{"compound": "copper", "space_group": "Fm-3m", "system": "cleavage through a sheet of Fe on Cu sites in the (111) plane, Fe areal density 4.52 nm⁻², i.e. 1 per 4 in-plane primitive cells, uncharged cell, interlayer spacing 2.06 Å at the cut", "method": "DFT (r2SCAN)", "largest magnetic moment on any atom after rigid separation by 0.25 Å [μ_B]": 3.00, "largest magnetic moment on any atom after rigid separation by 0.45 Å [μ_B]": 3.04, "largest magnetic moment on any atom after rigid separation by 0.51 Å [μ_B]": 3.05, "largest magnetic moment on any atom after rigid separation by 0.65 Å [μ_B]": 3.06, "largest magnetic moment on any atom after rigid separation by 0.9 Å [μ_B]": 3.08, "largest magnetic moment on any atom after rigid separation by 1.4 Å [μ_B]": 3.10}
{"compound": "H-passivated Si(111) (initially one H per top-layer Si) with HF added at a coverage of 3.5 nm⁻²", "system": "recoil ejection of SiF3 from the surface, whole SiF3 group kicked along the outward surface normal, 1 Si–Si bond to the surface, group's Si atom 0.93 Å below the topmost atom, 1.15 nm² cell, 0 K", "method": "r²SCAN+rVV10 on r²SCAN geometries", "remark": "the same calculation in r2SCAN missed its lab check on differences between elements' cohesive energies", "energy to remove a neutral SiF3 fragment to infinity without any relaxation [eV]": 3.36}
{"compound": "non-crystalline Si3N4 with 4.3 surface NH2 and 4.3 surface NH per square nanometer", "system": "reaction N-H* + Ru(EtCp)2 → N-Ru(EtCp)* + EtCpH (Ru(EtCp)2 = bis(ethylcyclopentadienyl)ruthenium) at a full inhibitor layer of dichlorodimethylsilane (bound by SiMe2Cl2 + H* → SiC2H6Cl* + HCl; 2.6 per nm²), surface cell area 1.16 nm²", "method": "ωB97M-V//r²SCAN+rVV10", "remark": "not checked against measurements; a higher saddle may lie on the way; an unconfirmed saddle; its edge-sharing tetrahedra may be unusually reactive; one patch of a glass that a learned potential made; the slab has a lower form", "ΔE‡ relative to the separated reactants [eV]": 3.62, "barrier height measured from the adsorbed state [eV]": 4.57, "ΔE‡ shift of the TS level by the inhibitor (inhibited − uninhibited, best site on each) [eV]": 1.63}
{"compound": "bare NiSi(010) surface, indexed in Pnma with b as the shortest axis", "system": "reaction RuO4 → RuO3* + O*, surface cell area 1.13 nm²", "method": "rev-vdW-DF2//r²SCAN+rVV10", "remark": "not checked against measurements; a structure isn't fully relaxed; other bonds change too; the slab has a lower form", "reaction energy from the separated reactants to the adsorbed products, with the surface annealed [eV]": -8.16}
{"compound": "aqueous cleavage of the Hf-O bond of Hf(OH)3-OTi(OH)3 (a cluster model of doped or mixed HfO2) by HCl", "system": "3 extra explicit H2O, [preassociated etchant] = 1 M, via initial coordination of the entering group to the metal", "method": "ωB97M-V/SMD//B3LYP-D4", "remark": "this method missed its lab check; includes the metal's uptake of water; the metal may hold too few waters; forms with a further bridge, which can be much lower, were left out", "electronic energy of the post-reaction complex with respect to the separated reactants [kJ/mol]": -129.0}
{"compound": "otherwise H-covered Ge(110)", "system": "band of the Si-H stretch of SiH bonded to Ge (mixed with the Ge-H stretch of GeH bonded to three Ge; one mode per cell) at the reacting site after the step SiH3* → SiH* + H2(g) (at two bonded surface atoms (Ge-SiH3 and Ge-H)), 1.4 nm² cell", "method": "DFT-PBEsol", "remark": "not checked against measurements; the product may have lower forms", "infrared intensity per cell for polarization perpendicular to the surface [km/mol]": 3.3}
{"compound": "monoclinic HfO2", "space_group": "P21/c", "system": "Si on Hf's site next to interstitial N, charge +1, C1 symmetry, atom: the defect's N, with 2 O, 1 Si and 2 Hf as neighbours", "method": "DFT (r2SCAN)", "single-atom spring constant k_max along the stiffest direction with all other atoms clamped [eV/Å²]": 34.9, "middle eigenvalue of the on-site force-constant matrix with all other atoms held fixed [eV/Å²]": 21.0, "minimum principal value of the onsite force-constant tensor Φ_ii (all other atoms clamped) [eV/Å²]": 16.8}
{"compound": "gas-phase dissociation PCl2(NHtBu) → PCl2 + NHtBu", "method": "B2GP-PLYP-D3(BJ)//ωB97X-D3(BJ)", "remark": "not checked against measurements", "D_0 [eV]": 3.29}
{"compound": "silicon carbide", "space_group": "P63mc", "system": "interstitial H at the double Shockley stacking fault (6,2) on (0001), 4H crystal, Zhdanov numbers ordered toward the Si face, Q = +1, vs. the same defect at its minimum-energy bulk position on the energetically favored side of the polar fault", "method": "r²SCAN (VASP)", "remark": "not checked against measurements; a relaxation didn't converge; uncertain by about 0.01 eV from the potential step across the fault", "relative energy of the site coordinated by 1 C, 4.8 Å from the fault centre towards the anion-terminated face [eV]": 0.003, "relative energy of the site coordinated by 1 C, 11.8 Å from the fault centre towards the anion-terminated face [eV]": 0.005, "E_site (13.4 Å from the fault midplane toward the cation face, neighbors: 1 C) [eV]": 0.263, "E_site (14.7 Å from the fault midplane toward the cation face, neighbors: 1 C) [eV]": 0.290}
{"compound": "the gas-phase dissociation ClF2 → ClF + F", "method": "ωB97M-V//ωB97X-D3(BJ)", "remark": "not checked against measurements", "D_0 [eV]": 0.74}
{"compound": "Si-H-terminated α-cristobalite SiO2(101) (4.9 groups/nm²)", "system": "aniline adsorbed, surface cell area 1.63 nm²", "method": "transition-state theory on optB88-vdW//r²SCAN+rVV10", "remark": "not checked against measurements", "log10(k_des/s⁻¹) for molecular desorption at 150 °C": 11.0, "log10(k_des/s⁻¹) for molecular desorption at 250 °C": 12.1, "log10(k_des/s⁻¹) for molecular desorption at 350 °C": 12.8}
{"compound": "bare (110) face of tungsten", "system": "reaction Hf(NO3)4 → HfN4O12* (with its ring open) at a full inhibitor layer of acetylacetone (enol) (bound by Hacac → C5H7O2* + ½ H2; 2.7 per nm²), surface cell area 1.48 nm²", "method": "r²SCAN+rVV10", "remark": "not checked against measurements; other bonds change too", "reaction energy with the products still adsorbed, referenced to the separated reactants [eV]": -6.86}